formula  symmetry  case  functional  remark  result
Hg1 In2 Te2  P2_1/m, No. 11  -  r2SCAN+rVV10  -  Vzz at the Hg nucleus 22.7 ×10²¹ V/m²; ηQ(Hg) 0.46; magnitude of the Hg quadrupole coupling constant 213 MHz; highest zero-field quadrupole resonance frequency of the Hg nuclei 110 MHz
Ir1 Lu1 Si1  Pnma, No. 62  193Ir nuclear gamma resonance (NGR) spectrum  r2SCAN meta-GGA  -  ΔEQ(Ir) -2.65 mm/s; Vzz at the Ir nucleus -15.6 ×10²¹ V/m²; ηQ(Ir) 0.80
Be2 O10 P3 Rb1  C2/c, No. 15  substitutional Ba on the Rb site, under the most favorable growth conditions for the defect  r2SCAN with HSE06 band edges  -  defect formation energy of the +1 charge state for EF at the valence band edge -3.42 eV; defect formation energy of the 0 charge state for EF at the valence band edge 3.03 eV; defect formation energy of the -1 charge state for EF at the valence band edge 7.62 eV
rucklidgeite (PbBi2Te4)  R-3m  electrons  r2SCAN with spin–orbit coupling  The undoped crystal's own electrons and holes change the coefficient by 10 μV/K or more up to 10¹⁸ per cm³ at 300 K, up to 10¹⁹ at 600 K and up to 10²⁰ at 900 K, and the second set's often at heavier doping and lower temperature too. Those values, of which some even have their sign reversed, hang on the gap, and on giving electrons and holes the same relaxation time. r2SCAN usually makes a gap too narrow. HSE06 gives these bands a gap of 0.11 eV  peak relaxation-time-normalized power factor at 600 K 33 ×10¹⁰ W/(m K² s); peak relaxation-time-normalized power factor at 900 K 55 ×10¹⁰ W/(m K² s)